Simulation summary

gaseous IrF2Cl⁻, doublet, anion of: chlorodifluoroiridium by ωB97X-D3(BJ) (remark: a ground state's spin is unsure) -> harmonic wavenumber of normal mode 1 of 6 in order of increasing frequency 96 1/cm, harmonic wavenumber of normal mode 2 of 6 in order of increasing frequency 144 1/cm, harmonic wavenumber of normal mode 3 of 6 in order of increasing frequency 220 1/cm, harmonic wavenumber of normal mode 4 of 6 in order of increasing frequency 383 1/cm, harmonic wavenumber of normal mode 5 of 6 in order of increasing frequency 551 1/cm, harmonic wavenumber of normal mode 6 of 6 in order of increasing frequency 577 1/cm
polar orthorhombic (Pca21) HfO2, (111)-oriented film, ε = -2% (biaxial), monodomain, x1 along the long cell axis, x3 along P referenced to fluorite by r2SCAN+rVV10 (remark: not checked against measurements) -> stiffness matrix element C44 103 GPa, stiffness matrix element C55 111 GPa, stiffness matrix element C66 153 GPa
oxygen vacancy with incorporated sulfur near the interface of amorphous SiO2 on amorphous InGaZnO4, model 2, 1.3 Å into the a-InGaZnO4 from interface 2 by HSE06 (remark: one site in one model; this method missed its lab check) -> isotropic hyperfine coupling constant A_iso of the 33S nucleus with the most spin density, charge state +1 60.3 MHz
fluorite-type AuGa2, cell and coordinates from the r²SCAN meta-GGA by r²SCAN -> areal ballistic conductance for transport normal to the (001) plane 0.695 ×10¹⁵ S/m², areal ballistic conductance for transport normal to the (110) plane 0.707 ×10¹⁵ S/m², areal ballistic conductance for transport normal to the (111) plane 0.733 ×10¹⁵ S/m²
the gas-phase dissociative electron attachment e⁻ + AlCl2(NMe2) → AlCl2⁻ + NMe2 by ωB97M-V//ωB97X-D3(BJ) (remark: not checked against measurements) -> thermodynamic threshold (T = 0 K) 1.62 eV
bixbyite In2O3, N_{O}–F_{i}, charge -1, spin 1/2, about C1 symmetry, nucleus: In with 5 O at 2.12 to 2.27 Å and 1 F at 2.22 Å, 2.57 Å from the atom with the most spin by DD-PBE0 on HSE06 geometries (remark: a lower, rearranged state exists) -> indium-115 quadrupole coupling constant eQV_zz/h -138 MHz, integrated spin magnetization in the atom's Voronoi volume 0.014 electrons
fluorosilicate glass (SiOF) with 7% F (modelled as Si36F8O68), reaction Si-O + H2O → Si-OH + H-O of one molecule with one Si-O bond, at one 1.63 Å bond picked as typical, with the attacked Si bonded to 4 O, and the leaving O to 2 Si at an angle of 130° to the bond by PBE0-D3(BJ) on r2SCAN+rVV10 geometries (remark: not checked against measurements; the glass is a bond-switching model) -> pre-reactive complex energy relative to the separated reactants (free molecule and empty glass) 0.37 eV
pristine TiN(100), reaction HexSH → C6H13S* + H* (by S-H scission, on the surface's metal atoms; HexSH = hexanethiol), 1.16 nm² supercell by r2SCAN+rVV10 (remark: a structure isn't fully relaxed; crowded by its periodic images) -> d_TS(S–H) of the bond cleaved in the reaction 1.76 Å, lower bound on the imaginary frequency along the reaction coordinate at the transition state 1024 1/cm
cyclo[C(CCH3)CCCHCH]* → cyclo[C(CCH2)CCCHCH]* + H* on Ni/Si-terminated NiSi(111) by optB88-vdW//rev-vdW-DF2 (remark: not checked against measurements) -> energy change of the surface reaction, each species adsorbed on its own 0.01 eV
layered hexagonal (held flat) GaN with Sc on 25% of the cation sites, with the dopants filling adjacent basal planes in turn, stress-free, Ga36Sc12N48 cell by LDA (remark: not checked against measurements) -> energy referenced to the wurtzite polymorph 299.2 meV per formula unit
rhombohedral ZnInGaO4 in R3m, Y_{In} center, direction-averaged, ordered cell, neutral charge state by r2SCAN + T-matrix and Boltzmann transport (remark: this method missed its lab check; the real, disordered material conducts heat much less well) -> critical defect concentration for a 10% drop in κ_L at 300 K 5.1e+20 per cm³
contact between two (001) faces of C54-phase TiSi2 with 11.9 interfacial chlorine atoms per square nanometer, stacking order from bottom to top, parallel close-packed directions, axes chosen so that a < b < c by r²SCAN (remark: an idealized interface; a lower structure may exist) -> areal Bader charge density of the Cl -7.8 e/nm²
a-Al2O3 with an OH site density of 7.2 sites/nm², reaction O-H* + HfCl4 → O-HfCl3* + HCl at a full inhibitor layer of aniline (bound by aniline + OH* → C6H6N* + H2O; 4.5 per nm²), less one molecule per cell,, 1.11 nm² supercell by HSE06-D3(BJ)//r2SCAN+rVV10 (remark: not checked against measurements; one patch of a glass that a learned potential made; the slab has a lower form) -> E(separated products) − E(separated reactants) -0.97 eV
gas-phase dissociative ionization e⁻ + InH3(PMe3) → InH3⁺ (as loosely held pieces) + PMe3 + 2 e⁻ by PBE0-D3(BJ)//ωB97X-D3(BJ) (remark: not checked against measurements) -> thermodynamic threshold (T = 0 K) 10.40 eV
a-In-Ga-Zn-O (In:Ga:Zn = 3:1:1) containing an O_i defect, charge 0, as a peroxide ion, with O bonded to In at 2.19 Å, In at 2.24 Å, and O bonded to Zn at 2.05 Å, In at 2.21 Å, In at 2.22 Å by r²SCAN (remark: a learned potential made the glass) -> d_O–O 1.455 Å, highest harmonic wavenumber of the defect with the host atoms frozen 952 1/cm, Bader charge averaged over those O atoms -0.71 e
CH3CH(a) → CH3(a) + CH(a) on the rhodium (211) surface by rev-vdW-DF2 -> breaking C–C bond length in the transition state 1.93 Å, rigid-slab imaginary frequency at the first-order saddle point, given as a positive number 401 1/cm, Q_ads^TS (Bader, net) -0.27 e, ΔZPE‡ (forward) -0.09 eV
gaseous PH(NH2), name: amidohydridophosphorus by ωB97M-V without VV10//ωB97X-D3(BJ) (remark: a structure keeps a stray imaginary mode) -> dipole moment 2.00 D
the reaction CHNH* → CNH* + H* on Al-terminated θ-CuAl2(001) by harmonic transition-state theory on optB88-vdW//rev-vdW-DF2 (remark: the same calculation in rev-vdW-DF2 missed its lab check on barriers) -> log10 of the rate constant of the forward reaction in s⁻¹ at 200 °C -1.8, log10 of the rate constant of the forward reaction in s⁻¹ at 300 °C 0.8, log10 of the rate constant of the forward reaction in s⁻¹ at 400 °C 2.6, log10(k_rev/s⁻¹) at 300 °C, per site at unit coverages 7.9
Ru adatom on Zn(0001) by r2SCAN+rVV10 (remark: this method missed its lab check on barriers; the adatom is partly embedded, or the surface buckles under it) -> ΔE_hop, easy direction 0.676 eV
AlN in the wurtzite structure, (0001) growth plane, +1% biaxial strain by LDA (remark: the same calculation in r2SCAN+rVV10 missed its lab check) -> square of the thickness-mode electromechanical coupling factor k_t 10.4 %
aqueous cleavage of the Ge-H bond of GeH(GeH3)2-H (a cluster model of germanium) by water (helped by ethylenediamine), 3 additional explicit water molecules, 1 M etchant, direct pathway without an adduct, not the lowest path found by ωB97M-V/SMD//B3LYP-D4 (remark: this method missed its lab check; ωB97M-V's barriers for Ge and SiGe are far above those from measured etch rates) -> Gibbs energy of activation at 25 °C taken as the largest increase from the reactants or any preceding minimum 159.3 kJ/mol
complexation reaction [Hf(H3SiO4)(OH)3(H2O)2] + H4SiO4 ⇌ [Hf(H3SiO4)2(OH)2(H2O)2] + H2O in aqueous medium, ligand, in any protonation state: silicate by PBE0-D3(BJ)/SMD//B3LYP-D4 with 12 explicit outer waters (remark: not checked against measurements, and ωB97M-V/SMD's mean absolute error on binding constants is 1.8 log units) -> log_10 K (25 °C) 4.9
non-crystalline In–Ga–Zn oxide with [In]:[Ga]:[Zn] = 1:1:4, O atom (bonded to 4 Zn at 1.93 to 2.01 Å), defect-free, melt-quenched sample 1 by r2SCAN with semicore states (remark: such values missed their lab check; a learned potential made the glass; the sign means little, as η is near 1) -> nuclear quadrupole coupling constant C_Q of ¹⁷O -2.51 MHz
arsenic-doped 2H-MoSe2 (P63/mmc) at a doping level of 5.0×10²⁰ atoms/cm³ (1.56% Se-site substitution), layered bulk, periodic dopants (q = 0), undoped r2SCAN+rVV10 cell, w/o SOC by TASK on r2SCAN+rVV10 geometries (remark: not checked against measurements) -> VBM energy of the doped crystal relative to the pristine VBM, after alignment at the host cores 0.063 eV, remaining spectral weight at the top of the valence band 96 %, As character of the VBM 2.0 %, E_C(doped) − E_C(undoped) with the host cores aligned 0.018 eV, spectral weight retained by the conduction band edge 98 %, As contribution to the conduction band minimum 0.2 %